Computed values

Task: estimate the GGA-PBEsol result for the neutral point defect Se$_{\mathrm{i}}$ in KScSe$_{2}$ [R$\bar{3}$m] (28-atom cell, from the pure elements).
Answer: formation energy E$_{f}$ 1.73 eV